Calculated properties

CdO (cadmium oxide) (P3m1), Zn_Cd center (site 2 of 6), 1 in 24 | r²SCAN | ΔE_sub -0.73 eV
(100)-oriented ordered InP₀.₈As₀.₂ surface (I4̄), 14.0 Å film | AM05 (remark: doubtful: it includes the strain energy of another functional's geometry) | γ_surf 0.81 J/m²
YScInN₃ (P2/m), neutral Va_Y center, 24-atom cell | HSE12s | calculated HOMO-LUMO energy gap ΔE_HL 0.000 eV
(110)-oriented CoPt₂Pd surface (P4/mmm), 7.6 Å film | HSE (remark: doubtful: the run may have ended in a false, metastable or unconverged electronic or spin state) | average DOS within approximately ±0.2 eV of the Fermi level 0.346 states/eV per atom | spin polarization P close to the Fermi level 13.89 % | highest spin magnetic moment among all atomic sites 2.574 μ_B
Cu₂CdSiO₄ (Pmn2₁) | GGA-PBEsol | average volume per atom 11.8 A^3/atom
Na₂TlPS₄ (I4̄2m) | PBE0 | calculated max. energy gap near E_F 4.416 eV | calculated HOMO-LUMO energy gap ΔE_HL 4.416 eV
ordered Hf₀.₃₇₅Ti₀.₆₂₅Si (Pm) | r²SCAN | average DOS within approximately ±0.4 eV of the Fermi level 0.339 states/eV per atom
SrAu₄Zn₆ (P6̄m2), Cd_Au center (9-fold site), 25% Cd | WC | average DOS within approximately ±0.4 eV of the Fermi level 0.360 states/eV per atom
La₆AlBi (P4/mmm), Sn_Al center, 1 in 4 | r2SCAN+SOC | average DOS within approximately ±0.4 eV of the Fermi level 1.176 states/eV per atom
B2 PtAl (Pm-3m) | PET-OMat-S (machine-learned potential) | bulk elastic modulus 182 GPa
La₄CoBiSb (Amm2) | GGA-PBEsol | calculated VBM–CBM gap 0.00 eV
ordered Hf₀.₅Ti₀.₅IrCoZn (P4̄m2), neutral Va_Zn center (site 1 of 2), 32-atom cell, from the pure elements | HSE (remark: doubtful: it includes the strain energy of another functional's geometry) | energy of formation 3.38 eV
Co₃Al (Fm3̄m), Ir_Co center (next to 4 Al and 4 Co), 1 in 24 | SOGGA (remark: doubtful: it includes the strain energy of another functional's geometry) | ΔE_sub -0.10 eV
Li2Mg3CdSc2Te8 (C2) | PET-OMat-S (machine-learned potential) | shear modulus (VRH average) 5.34 GPa | Hill-averaged Young's modulus 14.98 GPa | highest Gamma-point phonon wavenumber of the calculated cell 276.9 cm^-1 | mixing energy relative to LiCd₂ScTe₄ and LiMg₂ScTe₄ in the I4̄2m structure 0.180 meV/atom | ν_VRH 0.402 | longitudinal wave velocity of the polycrystalline aggregate 2.879 km s⁻¹
YAgCu (I4mm) | GGA-PBEsol (remark: without LO-TO splitting) | maximum zone-center phonon frequency (no LO-TO splitting) 189 cm^-1
MgIn8 (I4/mmm), Sn substituting for Mg, 1 in 4 | PET-MAD-S 1.6 (machine-learned potential) | ΔE_sub 0.48 eV
Au2Ga5 (C2/c), (001) surface, 4.9 Å film | HSE (remark: doubtful) | average DOS within approximately ±0.2 eV of the Fermi level 0.354 states/eV per atom
FeNi₃Ga₁₂ (Amm2) | GGA-PBEsol | average volume per atom 15.4 A^3/atom
HfVS2Te2 (P2/m), sheet, 1 layer | r²SCAN | average DOS within approximately ±0.2 eV of the Fermi level 0.412 states/eV per atom | spin polarization P close to the Fermi level 62.57 % | highest spin magnetic moment among all atomic sites 1.489 μ_B
Cu₃Al₂InSe₆ (C2) | r2SCAN+D3(BJ) | average volume per atom 21.9 A^3/atom
Zr₂N₂O (I4/mmm) | SevenNet-0 (machine-learned potential) (remark: without LO-TO splitting) | maximum zone-center phonon frequency (no LO-TO splitting) 664 cm^-1
SrNi2Ge (P63/mmc), Ag substituting for Ni, 1 in 16 | HSE | average DOS within approximately ±0.4 eV of the Fermi level 0.414 states/eV per atom
ZrTiGe4O12 (C2), neutral Li interstitial, 36-atom cell, from the pure elements | PET-OMat-S (machine-learned potential) (remark: doubtful) | energy of formation -2.30 eV
HoCu₂In (Fm3̄m) | PBEsol+SOC | average DOS within approximately ±0.2 eV of the Fermi level 1.169 states/eV per atom | highest spin magnetic moment among all atomic sites 3.512 μ_B | maximum on-site orbital magnetic moment (absolute value) 3.730 μ_B